ScRu₃Ga₂ (P-3m1, no. 164) / r2SCAN / bulk modulus K 198 GPa
Ba2MgSn3 (Cm) / r2SCAN / bulk modulus K 32 GPa